Simulation summary

Crystal & Space group & Functional & Wavelength of the reflectance dip [nm] & Reflectance at the dip [%] \\
\hline
GaZn$_{2}$Zr & No. 123 & r2SCAN & 620 & 41 \\
Co$_{2}$U & No. 227 & r2SCAN & 550 & 61 \\